compound, space group, method, remark, formation energy [eV atom⁻¹]
L11 NiCu, R-3m, revPBE, doubtful: it includes the strain energy of another functional's geometry, 0.1
MoNbO₆V₂, #146, PBEsol, doubtful, -2.2
rhombohedral CsF₃Pb, -, LAK, -, -2.9
Au₂LiRb, #123, PBEsol, -, -0.2
Ni2NF, P-4m2, revTPSS, doubtful: it includes the strain energy of another functional's geometry, -0.3
HfSi₈TaTi₂, #6, PET-MAD-S 1.6 (machine-learned potential), -, -0.5
CGe₂HfSi₂, #156, PET-OMat-S (machine-learned potential), -, 0.2
GeO₆Sr₂Zr, #225, r²SCAN, -, -3.1
Ba3Ga3Si2TaO14, P321, PBEsol, -, -2.7
Hf3CrN4, C2/m, r²SCAN, doubtful: it includes the strain energy of another functional's geometry, -1.5
AsGa₄PSb₂, #82, MACE-MPA-0 (machine-learned potential), -, -0.3
GeZr2TiO8, C222, PBEsol, -, -2.9
AuScGa2, Fm-3m, PBE, -, -0.4
Hg₇S₄Se₃, #160, PBEsol, -, -0.2
Ag3SBr, R32, PET-OMAD-S (machine-learned potential), -, -0.1
Al₂B₄N₅P, #8, rev-vdW-DF2, -, -0.7
TaO2, I41/amd, PBE, -, -2.6
Nb₂S₃Se, #164, PBE, doubtful: it includes the strain energy of another functional's geometry, -1.0
NaHTeO4, P21/c, r²SCAN, -, -1.2
Eu₂SeTe, #166, PBE, -, -1.9
Ba₂CaO₉Ti₃, #35, PBEsol, -, -3.2
GeSnS3Se, P3m1, LDA, -, -0.3
BiLiO₇V₂, #4, PBE+U, -, -2.3
Ca3Mn2CrO8, P21, PBE+U, -, -2.6